Simulation summary

| Formula | Symmetry | Case | Method | Remark | Defect formation energy [eV] |
|---|---|---|---|---|---|
| CoSi2 | Fm-3m | neutral Co vacancy, removed Co referred to the pure element | r2SCAN meta-GGA | not checked against measurements | 2.10 |